First-principles data

formation of SiHI2* and H* from SiH2I2* on the Co/Si-terminated CoSi(100) slab with Co preadsorbed at an areal density of 20.5 nm⁻², slab cell with a surface area of 1.17 nm² by optB88-vdW//rev-vdW-DF2 (remark: not checked against measurements; an adsorbed state may be short-lived; it may split as it lands) -> reaction energy for separately adsorbed reactants and products -1.55 eV
the reaction SiH2Cl2* → SiH2Cl* + Cl* on Ru/Si-terminated CsCl-type RuSi(110) precovered with 2.1 tmm per nm², 0.97 nm² cell, tmm: trimethylenemethane by rev-vdW-DF2 (remark: not checked against measurements; the surface itself rearranges; the layer rearranges into a higher form than its reference, and a lower one may exist; an adsorbed state may be short-lived; it may split as it lands) -> reaction energy for separately adsorbed reactants and products -0.49 eV
CF4* → CF3* + F* on Pt(111) by optB88-vdW//rev-vdW-DF2 (remark: not checked against measurements) -> reaction energy for separately adsorbed reactants and products 0.40 eV
CHNH* → HCN* + H* step on the (101) face of Al/Cu-terminated θ-CuAl2 by optB88-vdW//rev-vdW-DF2 (remark: not checked against measurements) -> reaction energy for separately adsorbed reactants and products 0.03 eV
clean GaSb(110), etch step *GaCl + HCl(g) → *GaCl-Cl + H (on 1 Sb) (HCl splitting its H-Cl bond; once the site has reacted with 1 HCl), A_cell = 1.58 nm² by rev-vdW-DF2//r²SCAN+rVV10 (remark: not checked against measurements; other bonds change too; the product isn't quite the equation's) -> E_rxn (product minus isolated reactants) -0.84 eV
reaction CH3OH* → CH3* + OH* on Ir(211) precovered with 1.6 (MeCp) per nm², slab cell with a surface area of 1.82 nm² by r²SCAN+rVV10//rev-vdW-DF2 (remark: not checked against measurements) -> reaction energy for separately adsorbed reactants and products -1.34 eV
reaction Ru(PhEt)(chd)* + O* → Ru(PhEt)* + cyclo[CH(O)CH2CH2CHCHCH]* on Ru(10-11), PhEt: ethylbenzene, chd: 1,3-cyclohexadiene by optB88-vdW//rev-vdW-DF2 (remark: this method puts whole depositions too far uphill; an adsorbed state has a lower form, perhaps behind a barrier) -> reaction energy for separately adsorbed reactants and products -2.01 eV
reaction Hf(MeCp)2* → Hf(MeCp)* + (MeCp)* on Hf/N-terminated HfN(100) by r²SCAN+rVV10//rev-vdW-DF2 (remark: this method puts whole depositions too far uphill) -> reaction energy for separately adsorbed reactants and products 0.11 eV